C₂₀H₈Cl₂N₄O₄ [P2₁/c] | r2SCAN+rVV10 shifted to the HSE06 gap | threshold energy for direct absorption of 1 per micrometer: 3.24 eV | theoretical onset–gap separation (E_onset − E_gap): 0.06 eV | threshold energy for direct absorption of 10 per micrometer: 3.32 eV | optical absorption coefficient for vertical transitions at a wavelength of 589 nm: 0.00 per μm | ideal PCE at 0.5 μm absorber thickness (direct transitions only): 2.6 %
C2H7O2N3 [P-1] | r2SCAN+rVV10 shifted to the HSE06 gap | threshold energy for direct absorption of 1 per micrometer: 5.10 eV | theoretical onset–gap separation (E_onset − E_gap): 0.06 eV | threshold energy for direct absorption of 10 per micrometer: 5.33 eV | optical absorption coefficient for vertical transitions at a wavelength of 589 nm: 0.00 per μm | ideal PCE at 0.5 μm absorber thickness (direct transitions only): 0.0 %
Rb₂Pb(SeO₃)₂ [R3̄m] | r2SCAN shifted to the HSE06 gap | threshold energy for direct absorption of 1 per micrometer: 4.85 eV | theoretical onset–gap separation (E_onset − E_gap): 0.52 eV | threshold energy for direct absorption of 10 per micrometer: 5.08 eV | optical absorption coefficient for vertical transitions at a wavelength of 589 nm: 0.00 per μm | ideal PCE at 0.5 μm absorber thickness (direct transitions only): 0.0 %
NaBi3O4Br2 [Amm2] | r2SCAN shifted to the HSE06 gap with spin–orbit coupling | threshold energy for direct absorption of 1 per micrometer: 3.52 eV | theoretical onset–gap separation (E_onset − E_gap): 0.79 eV | threshold energy for direct absorption of 10 per micrometer: 3.77 eV | optical absorption coefficient for vertical transitions at a wavelength of 589 nm: 0.00 per μm | ideal PCE at 0.5 μm absorber thickness (direct transitions only): 0.9 %
C13H19NO2 [Cc] | r2SCAN+rVV10 shifted to the HSE06 gap | threshold energy for direct absorption of 1 per micrometer: 4.86 eV | theoretical onset–gap separation (E_onset − E_gap): 0.00 eV | threshold energy for direct absorption of 10 per micrometer: 4.94 eV | optical absorption coefficient for vertical transitions at a wavelength of 589 nm: 0.00 per μm | ideal PCE at 0.5 μm absorber thickness (direct transitions only): 0.0 %
C₂₄H₁₆Cl₄Cu₂FeN₈ [P1̄] | r2SCAN+rVV10 shifted to the HSE06 gap | threshold energy for direct absorption of 1 per micrometer: 3.13 eV | theoretical onset–gap separation (E_onset − E_gap): 0.07 eV | threshold energy for direct absorption of 10 per micrometer: 3.41 eV | optical absorption coefficient for vertical transitions at a wavelength of 589 nm: 0.00 per μm | ideal PCE at 0.5 μm absorber thickness (direct transitions only): 2.8 %
BaBi₂Mo₄O₁₆ [C2/c] | r2SCAN shifted to the HSE06 gap | threshold energy for direct absorption of 1 per micrometer: 4.06 eV | theoretical onset–gap separation (E_onset − E_gap): 0.01 eV | threshold energy for direct absorption of 10 per micrometer: 4.09 eV | optical absorption coefficient for vertical transitions at a wavelength of 589 nm: 0.00 per μm | ideal PCE at 0.5 μm absorber thickness (direct transitions only): 0.0 %
C₄H₁₄F₄N₂O₂V [P1̄] | r2SCAN+rVV10 shifted to the HSE06 gap | threshold energy for direct absorption of 1 per micrometer: 7.25 eV | theoretical onset–gap separation (E_onset − E_gap): 3.05 eV | threshold energy for direct absorption of 10 per micrometer: 7.40 eV | optical absorption coefficient for vertical transitions at a wavelength of 589 nm: 0.00 per μm | ideal PCE at 0.5 μm absorber thickness (direct transitions only): 0.0 %
Cs₄RbI₅ [Immm] | r2SCAN shifted to the HSE06 gap with spin–orbit coupling | threshold energy for direct absorption of 1 per micrometer: 4.68 eV | theoretical onset–gap separation (E_onset − E_gap): 0.03 eV | threshold energy for direct absorption of 10 per micrometer: 5.25 eV | optical absorption coefficient for vertical transitions at a wavelength of 589 nm: 0.00 per μm | ideal PCE at 0.5 μm absorber thickness (direct transitions only): 0.0 %
Hf2ON2 [P1] | r2SCAN shifted to the HSE06 gap | threshold energy for direct absorption of 1 per micrometer: 3.48 eV | theoretical onset–gap separation (E_onset − E_gap): 0.06 eV | threshold energy for direct absorption of 10 per micrometer: 3.77 eV | optical absorption coefficient for vertical transitions at a wavelength of 589 nm: 0.00 per μm | ideal PCE at 0.5 μm absorber thickness (direct transitions only): 1.3 %
C₂₀H₂₆CdN₄O₁₂S₂ [P1̄] | r2SCAN+rVV10 shifted to the HSE06 gap | threshold energy for direct absorption of 1 per micrometer: 3.80 eV | theoretical onset–gap separation (E_onset − E_gap): 0.07 eV | threshold energy for direct absorption of 10 per micrometer: 4.95 eV | optical absorption coefficient for vertical transitions at a wavelength of 589 nm: 0.00 per μm | ideal PCE at 0.5 μm absorber thickness (direct transitions only): 0.3 %
trichlorobiphenyl [P1̄] | r2SCAN+rVV10 shifted to the HSE06 gap | threshold energy for direct absorption of 1 per micrometer: 4.19 eV | theoretical onset–gap separation (E_onset − E_gap): 0.27 eV | threshold energy for direct absorption of 10 per micrometer: 4.25 eV | optical absorption coefficient for vertical transitions at a wavelength of 589 nm: 0.00 per μm | ideal PCE at 0.5 μm absorber thickness (direct transitions only): 0.0 %
caesium lanthanum sulfate [P2₁/c] | r2SCAN shifted to the HSE06 gap | threshold energy for direct absorption of 1 per micrometer: 7.66 eV | theoretical onset–gap separation (E_onset − E_gap): 0.04 eV | threshold energy for direct absorption of 10 per micrometer: 7.83 eV | optical absorption coefficient for vertical transitions at a wavelength of 589 nm: 0.00 per μm | ideal PCE at 0.5 μm absorber thickness (direct transitions only): 0.0 %
C₄H₁₄B₅NO₁₁ [P1̄] | r2SCAN+rVV10 shifted to the HSE06 gap | threshold energy for direct absorption of 1 per micrometer: 7.39 eV | theoretical onset–gap separation (E_onset − E_gap): 0.36 eV | threshold energy for direct absorption of 10 per micrometer: 9.11 eV | optical absorption coefficient for vertical transitions at a wavelength of 589 nm: 0.00 per μm | ideal PCE at 0.5 μm absorber thickness (direct transitions only): 0.0 %
Na₃Tl₃CaBr₈ [R3̄m] | r2SCAN+rVV10 shifted to the HSE06 gap | threshold energy for direct absorption of 1 per micrometer: 4.43 eV | theoretical onset–gap separation (E_onset − E_gap): 0.86 eV | threshold energy for direct absorption of 10 per micrometer: 4.70 eV | optical absorption coefficient for vertical transitions at a wavelength of 589 nm: 0.00 per μm | ideal PCE at 0.5 μm absorber thickness (direct transitions only): 0.0 %
SrCdMnF₆ [P4₂nm] | r2SCAN+U shifted to the HSE06 gap | threshold energy for direct absorption of 1 per micrometer: 4.96 eV | theoretical onset–gap separation (E_onset − E_gap): 1.00 eV | threshold energy for direct absorption of 10 per micrometer: 7.62 eV | optical absorption coefficient for vertical transitions at a wavelength of 589 nm: 0.00 per μm | ideal PCE at 0.5 μm absorber thickness (direct transitions only): 0.0 %